We ran DD-PBE0 on HSE06 geometries on the Y_Al-Mg_Al associate in w-aluminium nitride (charge +1, spin 1, about C1 symmetry, nucleus: N with 3 Al at 1.90 to 1.94 Å and 1 Mg at 2.11 Å, 3.09 Å from the atom with the most spin) and found that its isotropic part of the nitrogen-14 hyperfine tensor is 8.49 MHz, its axial part b of the ¹⁴N hyperfine interaction (A∥ = a_iso + 2b) is 16.1 MHz, its CQ(¹⁴N) is 5.26 MHz and its ∫(ρ↑ − ρ↓) dV over the atom's Voronoi cell is 0.676 electrons.